Calculated properties

- Zn3O2 (space group C222_1, #20): r²SCAN theoretical density 6.01 g/cc, energy above the convex hull of competing phases 42 meV per atom, atomization energy per atom 3.29 eV atom⁻¹, N(E_F) 0.08 per eV per atom